Calculated properties

PBEsol predicts that VRh2Ga (space group P4/mmm, no. 123) has an elastic stiffness c13 of 187.8 GPa, an elastic stiffness c33 of 314.2 GPa, an elastic stiffness c44 of 130.0 GPa, a νH of 0.302, a longitudinal sound velocity vl (polycrystalline) of 6.092 km s⁻¹ and a polycrystalline transverse sound velocity of 3.247 km s⁻¹.
PBEsol predicts that Y2SnC (space group R-3m, no. 166) has an elastic stiffness c13 of 43.58 GPa, an elastic stiffness c33 of 160.0 GPa, an elastic stiffness c44 of 47.67 GPa, a νH of 0.245, a longitudinal sound velocity vl (polycrystalline) of 5.068 km s⁻¹ and a polycrystalline transverse sound velocity of 2.945 km s⁻¹.
PBEsol gives Mg5S4Se (space group I4/mmm) an elastic stiffness c13 of 39.61 GPa, an elastic stiffness c33 of 147.7 GPa, an elastic stiffness c44 of 51.45 GPa, a νH of 0.218, a longitudinal sound velocity vl (polycrystalline) of 6.912 km s⁻¹ and a polycrystalline transverse sound velocity of 4.150 km s⁻¹.